Calculated properties

Within rev-vdW-DF2, Zr2NBr2 (P-3m1) is found to have a formation energy per atom of -1.6 eV/atom. K3La3Te2S4 (P-3m1) was studied in r2SCAN+rVV10, where its formation energy per atom equals -2.0 eV/atom. Zn(IO3)2 (P21) was studied in r2SCAN+D4, where its formation energy per atom equals -0.7 eV/atom. ZnAl2GeN4 (Cmc21) was studied in DFT (r2SCAN), where its formation energy per atom equals -1.0 eV/atom.